{"compound": "Y3ZnIn3", "space_group": "No. 12", "method": "DFT-r2SCAN", "mean net atomic charge of Y from Bader analysis [e]": 1.56, "mean net atomic charge of Zn from Bader analysis [e]": -0.67, "mean net atomic charge of In from Bader analysis [e]": -1.34}
{"compound": "La5S6", "space_group": "No. 12", "method": "r2SCAN+rVV10", "mean net atomic charge of La from Bader analysis [e]": 1.72, "mean net atomic charge of S from Bader analysis [e]": -1.43}
{"compound": "La2Co5B4", "space_group": "No. 12", "method": "DFT-r2SCAN", "Bader volume averaged over La sites [Å³]": 19.5, "Bader volume averaged over Co sites [Å³]": 12.7, "Bader volume averaged over B sites [Å³]": 8.9}
{"compound": "Sr5La3Mn4W4O24", "space_group": "No. 1", "method": "r2SCAN+U", "hole effective mass mh* at 7° to the [110] axis [m₀]": 5.5, "hole effective mass mh* at 15° to the [101] axis [m₀]": 6.8, "hole effective mass mh* at 7° to the [011] axis [m₀]": 20}